When W4Co15 (space group #176) is calculated with r²SCAN, the formation energy is 0.12 eV/atom. When Cu2CdO4 (space group #88) is calculated with r²SCAN+U+rVV10, the density is 6.84 g/cm³ and the energy above competing phases is -6 meV/atom. We ran r²SCAN on the ZrSb (111) surface (space group #63) and found that its surface energy is 0.65 J/m2. When Bi7AlSi8O28 (space group #1) is calculated with B3LYP, the density is 5.95 g/cm³ and the energy above competing phases is 76 meV/atom. We ran r²SCAN on Mg8Ni7RuRh8In8 (space group #216) and found that its density is 8.43 g/cm³, its energy above competing phases is 21 meV/atom, its cohesive energy is 3.98 eV/atom and its states at Fermi level is 0.35 per eV per atom. We ran r²SCAN on eta2-CuAl (space group #12) (slab: large) and found that its adsorption energy of Cl by r2SCAN is -1.64 eV. We ran r²SCAN on Na2Mg2Zr4Ru3 (space group #139) (remark: the magnetic order is undecided) and found that its largest atomic moment is 0.35 μB, its magnetisation is 0.00 T, its size of the spin polarisation at Fermi level is 0.00 % and its lead of parallel spins over the best other order is -3 meV per magnetic atom. When NaSr2IrO6 (space group #14) is calculated with r²SCAN, the net magnetic moment is 0.00 μB/atom. When ScPtAl (space group #189) is calculated with r²SCAN, the formation energy is -1.20 eV/atom. When Ca3Mg2RuO3 (space group #123) is calculated with r²SCAN+rVV10, for its lowest face, the surface energy is 0.77 J/m² and the work function is 2.27 eV. We ran r²SCAN on TlBa6Lu2Ta3O18 (space group #147) and found that its volume is 14.8 Å³/atom. When the ordered In0.625Ga0.25Al0.125As (213) surface (space group #119) is calculated with r²SCAN (remark: may be polar), the surface energy is 0.77 J/m2. We ran r²SCAN on TaNi5Be2 (space group #129) and found that its density is 9.88 g/cm³, its energy above competing phases is 2 meV/atom, its cohesive energy is 5.25 eV/atom and its states at Fermi level is 0.20 per eV per atom. When the La4O5Te (110) surface (space group #82) is calculated with r²SCAN, the surface energy is 0.87 J/m2. When PbGeO4 (space group I41/a) is calculated with HSE, the calculated least direct gap is 1.24 eV and the calculated band gap with spin-orbit coupling is 1.25 eV. When the ReGaSi (103) surface (space group #129) is calculated with r²SCAN, the surface energy is 2.15 J/m2. We ran HSE06+D3 on (C3AsN3F8)3(C3AsN3IF7) (space group #1) and found that its volume is 14.4 Å³/atom. We ran r²SCAN+rVV10 on AuAl3As2Te2 (space group #115) and found that its net magnetic moment is 0.00 μB/atom. When Sr15W8PoO40 (space group P1) is calculated with r²SCAN, the formation energy is -2.85 eV/atom. When the Nb6Ga5Ge2Si5 (001) surface (space group #51) (slab: large) is calculated with RPBE, the adsorption energy of O by RPBE is 0.23 eV. When the (11-20) surface of Ir4Cu2Ga9 (space group R3) is calculated with r²SCAN, the surface energy is 1.20 J/m2. When CaPdF6 (space group #148) is calculated with r²SCAN, the formation energy is -2.54 eV/atom. We ran r²SCAN+rVV10 on RbIn(CO3)(OH)2 (space group #63) and found that its formation energy is -1.64 eV/atom. We ran HSE on CuInMo2O8 (space group #2) and found that its calculated least direct gap is 2.69 eV and its calculated band gap with spin-orbit coupling is 2.61 eV.